Calculated properties

DFT (LDA) predicts that Ca4Sn3O10 (P21/c) (remark: the Ruddlesden-Popper cell can't hold tilts that may lower it) has a static dielectric constant κ (at 0 K) of 14.5. PBE0-D3(BJ) gives gaseous Al(EtCp)(CH3)2 a dipole moment (magnitude) of 1.29 D, an orbital energy of the HOMO, ε_HOMO of -6.07 eV, a computed HOMO–LUMO energy gap of 5.77 eV, a zero-point vibrational energy (ZPVE) of 554.9 kJ mol⁻¹ and a standard absolute entropy, 298 K of 470 J/(mol K). ωB97M-V//ωB97X-D3(BJ) gives gaseous Ta(NEtMe)3⁻ (anion of: tris(ethylmethylamido)tantalum) (remark: the ion is at best metastable) a spin multiplicity of the ground state of 2. HSE06 on r2SCAN geometries gives an O atom (bonded to 1 In, 2 Ga and 1 Zn; 2.87 Å from the defect) at interstitial H (charge -1; as a hydroxyl; nearest metals Ga at 2.5 Å, In at 2.7 Å, Ga at 2.8 Å, In at 3.0 Å and Zn at 3.1 Å) in amorphous phase of In-Ga-Zn-O with 1:1:2 cation stoichiometry (remark: such values missed their lab check; a learned potential made the glass; the structure isn't a minimum in HSE06; metals trap two of the electrons, and in HSE06 such forms are almost never as stable as charge +1; includes a lasting rearrangement of the glass) a C_Q (e²qQ/h) of ¹⁷O of 2.78 MHz. hybrid DFT (HSE06) gives an O vacancy with added 2 H near the interface of HfO2 on Si(001) (0.3 Å into the amorphous HfO2 from interface 1, the upper (001) face of Si against HfO2) (remark: one site in one model; the defect moves or rebonds away from this site; a nearby site is lower; not checked against measurements) a passivation energy gain relative to 2 free H atoms (positive = bound), for charge 0 both with and without the added atoms of 4.73 eV and a binding energy (positive if bound) relative to 2 free H atoms (Fermi level at the CBM of Si) of 4.73 eV. r2SCAN + T-matrix and Boltzmann transport predicts that Al on the Ga site (Al_Ga) in GaP (zero net charge) (remark: this method missed its lab check) has a concentration of defects at which the phonon thermal conductivity at 300 K falls by 10% of 2.9e+19 cm^-3 and a concentration of defects at which the phonon thermal conductivity at 300 K falls by 50% of 3.8e+20 cm^-3. r2SCAN+rVV10 predicts that the band of the symmetric C-H stretch of CH3 bonded to Si (3 modes per cell) at the reacting site after the step N-H* + SiMe3(NMe2) → N-SiMe3* + HNMe2 on NH2/H-terminated AlN(10-10) (one NH2 on each surface Al, one H on each surface N) (in-plane cell area of 0.9 nm²) (remark: the product may have lower forms) has a harmonic wavenumber of the lowest mode in the band of 2992 cm⁻¹ and a harmonic frequency ω of the band's highest-frequency mode of 3024 cm⁻¹. r2SCAN on r2SCAN+rVV10 geometries gives one CH4 molecule in amorphous organosilica (SiCOH) with a quarter of its siloxane linkages replaced by Si-CH2-Si (represented by Si32C16O48H32) (guest in the most stable position of one cell, its centre 2.5 Å from the nearest atom of the empty glass, nearest guest–host pair H–H at 2.32 Å) (remark: not checked against measurements; the glass is a bond-switching model) a ΔE_sol (free gas → dissolved state, negative if exothermic) of -0.05 eV. optB88-vdW on rev-vdW-DF2 geometries gives an ordered monolayer of the carboxylic acid C13H26O2 (R-COOH → RCOO* + ½ H2, R = dodecyl) on clean cobalt (0001) surface (molecules packed at 5.44 per nm², 2 to a cell) (remark: not checked against measurements; uncertain by about 0.2 μB) a spin moment change Δm_s of the FM slab on coating of 0.0 μB per molecule. LAK on r2SCAN geometries predicts that an O atom (bonded to 3 Ga; 2.79 Å from the defect) at an O vacancy holding one H (charge +1; as H on metal; the missing O was bonded to 1 In, 1 Ga and 1 Zn; nearest metals Zn at 1.9 Å, In at 2.1 Å, Ga at 2.7 Å, Zn at 3.4 Å and Zn at 3.4 Å) in amorphous InGaZnO4 of low density (5.53 g/cm³) (remark: such values missed their lab check; a learned potential made the glass; includes a lasting rearrangement of the glass) has a C_Q (e²qQ/h) of ¹⁷O of -3.29 MHz. LDA on r2SCAN+rVV10 geometries gives P in place of N at the 180° domain wall on (10-10) in wurtzite AlN (the zigzag inversion boundary IDB*, charge 0, one defect per 93 Å² of wall, wall moving held flat) (remark: not checked against measurements) a migration barrier for the domain-wall step through the defect, easier direction of 3.110 eV, a harder-direction activation barrier for a domain-wall step across the defect of 3.175 eV, an overall DW propagation barrier across the defect site (easier direction) of 3.252 eV, a maximum cumulative energy rise as the domain wall passes the defect, harder direction of 3.280 eV and a domain-wall motion barrier without the defect, for the same wall area of 2.976 eV. transition-state theory on ωB97M-V//r2SCAN+rVV10 gives the reaction O-H* + Mo(NtBu)2(NMe2)2 → O-Mo(NtBu)2(NMe2)* + HNMe2 (Mo(NtBu)2(NMe2)2 = bis(tert-butylimido)bis(dimethylamido)molybdenum) at a full inhibitor layer of bis(dimethylamino)dimethylsilane (bound by SiMe2(NMe2)2 + H* → SiC4H12N* + C2H7N; 1.8 per nm²), less one molecule per cell, on a-Al2O3 (7.2 OH/nm²) (surface cell area 1.11 nm², p = 10 Pa) (remark: not checked against measurements; crowded by its periodic images; from a constrained structure, not a true saddle; one patch of a glass that a learned potential made; the slab has a lower form; the top may be a constrained point on the way into the layer; with estimated vibrations) an Arrhenius activation energy at 250 °C, relative to the adsorbed state of 0.71 eV and a log10 of the rate constant from the adsorbed state in s⁻¹ at 250 °C of 5.2. DFT (r2SCAN) predicts that Ir (Fm-3m) (under [110] uniaxial compressive stress) (remark: past the first instability in r2SCAN) has a volumetric strain (expansion positive) under 12% compressive strain of -6.0 %, a volumetric strain (expansion positive) under 14% compressive strain of -6.4 %, a volumetric strain (expansion positive) under 16% compressive strain of -6.3 %, a volumetric strain (expansion positive) under 17.4% compressive strain of -4.9 %, a volumetric strain (expansion positive) under 18% compressive strain of -3.7 % and a volumetric strain (expansion positive) under 18.5% compressive strain of -1.4 %. ωB97M-V/SMD//B3LYP-D4 with no outer waters predicts that aqueous [Ni(H2NSO3)(H2O)5]⁺ (octahedral, triplet, ligand bound by 1 amide N; ligand, in any protonation state: sulfamate) (remark: a structure keeps a stray imaginary mode) has a highest occupied MO energy of -10.586 eV, an E_LUMO (possibly a diffuse state) of 0.442 eV, a solvation energy ΔE_solv in implicit solvent of -467.0 kJ mol⁻¹ and a dipole moment in the center-of-mass frame of 25.27 D. HSE06 + a hydrogenic model with r2SCAN's band mass predicts that La on Sr's site in cubic SrTiO3 (Pm-3m) (remark: less sure for a partly filled d or f shell; the host's gap is unsure; this method missed its lab check) has a (0/+) CTL above the VBM of 3.33 eV and a donor ionization energy (0/+) of 0.00 eV. ωB97X-D3(BJ) predicts that gaseous ReOF5 (name: pentafluorooxorhenium) has a maximum bond angle θ(F-Re-O) of 180 degrees. HSE06-D3(BJ)//r2SCAN+rVV10 predicts that the etch step (*Si)SiH2F + HF(g) + H2O(g) → *SiH + H2O(g) + SiH2F2(g) (HF breaking the last Si-Si back bond, with H2O as the proton's relay) on Si(111), with one H on each top Si atom (1.15 nm² cell) (remark: its k-points omit Γ, so the gap may be too wide) has a computed energy gap E_g of the thin slab with its surface states prior to the reaction of 1.85 eV, a HOMO level of the slab before the etch step (E_vac = 0) of -5.43 eV, a vacuum-aligned LUMO level of the starting slab of -3.57 eV, a computed HOMO–LUMO gap of the thin slab after the step (including surface states, any gaseous product removed) of 1.85 eV, a highest occupied energy level of the slab relative to vacuum after the reaction step and removal of any gaseous product of -5.27 eV and a lowest unoccupied orbital energy ε_LUMO of the slab relative to E_vac (post-step, any volatile product removed) of -3.42 eV. optB88-vdW on rev-vdW-DF2 geometries predicts that an ordered monolayer of the thiol C10H5F17S (R-SH → RS* + ½ H2, R = 1H,1H,2H,2H-perfluorodecyl) on clean copper (100) surface (molecules packed at 3.16 per nm², 1 to a cell) (remark: this kind of calculation missed its lab check; without the metal adatoms that real thiolates bind; such changes were mostly too negative; noisy by about 0.05 eV) has a work-function modification Δϕ due to the coating of 0.18 eV. rev-vdW-DF2 predicts that SiH2Cl adsorbed on Si/Ti-terminated Ti5Si3(0001) (remark: the program warned about an electronic state) has a q_Bader(ads) of -0.79 e, an adsorption-induced work function change at a coverage of one adsorbate per 1.44 nm² of 0.01 eV and a highest adsorbate normal-mode frequency (harmonic approximation) of 1869 cm⁻¹. r2SCAN+rVV10 predicts that Pca2₁ ZrO2 with Y on 6.25% and Ta on 6.25% of the cation sites ((001) film with ε_xx = ε_yy = +2% in the film plane, one Zr28Y2Ta2O64 SQS supercell, homogeneous reversal via space group Pbcm, O atoms traversing the cation planes) has a mean distance moved by the anions relative to the cations of 0.744 Å and an effective charge of an anion over its travel of -2.08 e. r2SCAN+rVV10 gives the band of the C-C stretch of CH3 bonded to C (mixed with the rock of CH3 bonded to C; N-C stretch of CH3 bonded to N; the higher in wavenumber of 2 such; one mode per cell) at the reacting site after the step Hf(NEtMe)4 → Hf(NEtMe)3* + NEtMe* on bare (0001) facet of β-phase Si3N4 (in-plane cell area of 1.5 nm²) (remark: not checked against measurements; the product may have lower forms) a per-cell infrared absorption intensity for light polarized normal to the surface of 0.6 km/mol. rev-vdW-DF2 predicts that PF2 on the Ni/Si-terminated NiSi(010) surface (b < a < c setting) has a d_min(P–Ni), adsorbate P to surface Ni of 2.18 Å, a d_min(P–Si), adsorbate P to surface Si of 2.33 Å and a longest fluorine-phosphorus bond length in the adsorbate of 1.62 Å. r2SCAN+rVV10 predicts that the reaction Ga* + 3 F* + 3 Si(CH3)3(OCH3)(g) → Ga vacancy + Ga(OCH3)3(g) + 3 SiF(CH3)3(g) at a top Ga atom (originally bonded to 3 F and 2 O) on fluorine-passivated β-Ga2O3(010) with 11.6 fluorine atoms per nm² (surface area of 1.37 nm² per cell) (remark: this method missed its lab check on which materials etch; the surface is metastable, as it has a lower form) has a total reaction energy per atom removed of 4.14 eV. TASK predicts that an N vacancy near the Si3N4/Al0.25Ga0.75N interface, polar faces of Al0.25Ga0.75N (depth 4.0 Å in a-Si3N4 from interface 2 with the N face (000-1) of Al0.25Ga0.75N, site with 3 Si neighbours) (remark: one site in one model; the same calculation in HSE06 missed its lab check) has a disproportionation energy U_eff for 2 D^q → D^(q+1) + D^(q−1), q = +1 of 2.65 eV. ωB97M-V/SMD//B3LYP-D4 gives the aqueous reaction H2O + Ge(OH)3(SnH3) → Ge(OH)4 + SnH4 (undissociated molecules at 1 mol/L in pure water, no explicit solvent) (remark: checked against only a few measurements) a ΔG_rxn at 25 °C of 2.7 kJ mol⁻¹ and a ΔE_elec of reaction of 20.0 kJ mol⁻¹. DD-PBE0 on HSE06 geometries predicts that a Ga-on-N antisite defect (Ga_N) in GaN (charge +3, spin 1/2, about Cs symmetry, nucleus: Ga with 4 N at 1.92 to 1.96 Å, 4.63 Å from the atom with the most spin, mean of 2 alike) (remark: this charge is never the stable one) has a Voronoi spin population of the atom of 0.008 electrons. B2GP-PLYP-D3(BJ)//ωB97X-D3(BJ) predicts that gaseous IrMe2⁻ (singlet, anion of: dimethyliridium) (remark: a ground state's spin is unsure) has a triplet energy relative to the singlet (without ZPE) of 0.48 eV. RPBE at r2SCAN's lattice predicts that the complex formed by the H interstitial and an O interstitial (H_i–O_i) in m-ZrO2 (charge -1, C1 symmetry, local vibrational mode: the 3rd highest of 3, a bend or wag of H across its bond to O) (remark: may lie within the host's longitudinal optical band) has an ω_harm of 818 cm⁻¹. LAK on r2SCAN+rVV10 geometries predicts that 2H-MoTe2 (P63/mmc) with As on 2.08% of the Te sites (5.4×10²⁰ cm⁻³) (bulk layered crystal, periodic array of neutral dopants, at the undoped r2SCAN+rVV10 lattice, no spin-orbit coupling) (remark: not checked against measurements) has a distance of the Fermi level below the top of the valence band when as many holes are added to the undoped host's rigid bands of 0.121 eV and a density of states at E_F with the host bands unperturbed and E_F shifted to give the same hole concentration of 8.2e+21 per eV per cm³. DFT (r2SCAN) gives Cr on the Ti site (Cr_Ti) in tetragonal perovskite BaTiO3 (remark: the perfect host is probably unstable at 0 K) a shortest Cr–O bond length, q = -1 of 1.99 Å and an off-center distance of the Cr dopant, charge state -1 of 0.08 Å. harmonic transition-state theory on optB88-vdW//rev-vdW-DF2 gives the reaction RhCp(CO)2* + H* → Rh(CO)2* + CpH* on Al/Rh-terminated RhAl(110) (remark: the same calculation in rev-vdW-DF2 missed its lab check on barriers; the saddle has no imaginary mode on a rigid slab; the saddle is only one stage's, and another may be higher; the barrier may be too low, as DFT didn't follow the whole path; DFT didn't follow the whole path) a base-10 logarithm of the per-site forward rate constant in s⁻¹ at 200 °C and unit coverages of 1.5, a base-10 logarithm of the per-site forward rate constant in s⁻¹ at 300 °C and unit coverages of 3.5, a base-10 logarithm of the per-site forward rate constant in s⁻¹ at 400 °C and unit coverages of 4.9 and a base-10 logarithm of the per-site reverse rate constant in s⁻¹ at 300 °C and unit coverages of 1.0. transition-state theory on CCSD(T)//PBE0-D3(BJ) predicts that the gas-phase reaction Si(nPr)Cl3 + NH3 → Si(nPr)Cl2(NH2) + HCl (remark: not checked against measurements; the barrier from the reactants' complex may be much higher) has a log10 of the rate per molecule in s⁻¹ at a co-reactant partial pressure of 100 Pa and 200 °C of -4.7, a log10 of the rate per molecule in s⁻¹ at a co-reactant partial pressure of 100 Pa and 300 °C of -3.5 and a log10 of the rate per molecule in s⁻¹ at a co-reactant partial pressure of 100 Pa and 400 °C of -2.7.